compound, space group, system, functional, result
(11-20) ZnAgLaAs2 surface, "P3m1, trigonal", 6.4 Å thin film, GGA-PBEsol, CBM depth below vacuum 3.54 eV
MgMnMo2N4, P-3m1, -, r²SCAN, a-axis lattice constant 2.908 angstrom; unit-cell parameter c 10.97 angstrom